Formula, Symmetry, Theory, Highest zone-centre vibration of the computed cell [cm⁻¹], Energy of mixing from ZnS and MgS in the F-43m structure [meV/atom]
ordered Mg0.75Zn0.25S, #215, DFT-PBE, 332.5, 8.739